{"compound": "Ca2MgSb2", "space_group": "Cmc21", "method": "r2SCAN and r2SCAN+rVV10", "remark": "signs depend on the cell's orientation", "ions' part of the Pockels coefficient (r23) [pm/V]": 1.70, "ions' part of the Pockels coefficient (r33) [pm/V]": 1.54, "ions' part of the Pockels coefficient (r51) [pm/V]": -0.29, "ions' part of the Pockels coefficient (r42) [pm/V]": 0.29, "ions' part of the Pockels coefficient (r13) [pm/V]": 1.47}